Within HSE06, Ca2CdZn3Te6 (space group P3m1) is found to have a computed energy band gap of 2.02 eV.